tetragonal CuNiO$_{11}$Te$_{2}$W$_{4}$ (space group I-4m2); r²SCAN (remark: the magnetic order is undecided); total magnetic moment per atom: 0.01 μB per atom
KLaMgWO6 (space group Pc); r²SCAN; total magnetic moment per atom: 0.00 μB per atom
monoclinic AsN$_{2}$Zr$_{2}$ (space group C2/c); r²SCAN; total magnetic moment per atom: 0.00 μB per atom
tetragonal Ge$_{6}$NaNb$_{6}$Sb$_{6}$ (space group I4/mmm); r²SCAN+rVV10; total magnetic moment per atom: 0.00 μB per atom
anatase-type O$_{2}$Zr; r²SCAN; total magnetic moment per atom: 0.00 μB per atom
orthorhombic AlGaS$_{4}$Si (space group I222); r²SCAN; total magnetic moment per atom: 0.00 μB per atom
NiCo3Ge6Te6 (space group R-3); r²SCAN (remark: the magnetic order is undecided); total magnetic moment per atom: 0.05 μB per atom
rhombohedral In$_{3}$N$_{9}$Zr$_{8}$ (space group R-3m); r²SCAN; total magnetic moment per atom: 0.00 μB per atom
orthorhombic CuMg$_{3}$S$_{5}$Y (space group Pnnm); HSEsol; total magnetic moment per atom: 0.00 μB per atom
monoclinic O$_{8}$P$_{2}$PbZn$_{2}$ (space group P2$_{1}$/c); r²SCAN; total magnetic moment per atom: 0.00 μB per atom
Nb2Be17 (space group R-3m); r²SCAN; total magnetic moment per atom: 0.00 μB per atom
InNb2O5 (space group Pnma); r²SCAN (remark: the magnetic order is undecided); total magnetic moment per atom: 0.07 μB per atom
orthorhombic CoPt$_{3}$Sn$_{4}$ (space group Cmce); r²SCAN; total magnetic moment per atom: 0.00 μB per atom
B1 BaO; LDA; total magnetic moment per atom: 0.00 μB per atom
monoclinic Mg$_{2}$Se$_{3}$Sn (space group C2/c); r²SCAN; total magnetic moment per atom: 0.00 μB per atom
trigonal C$_{7}$PbSnTa$_{6}$Zr$_{3}$ (space group P3m1); r²SCAN; total magnetic moment per atom: 0.00 μB per atom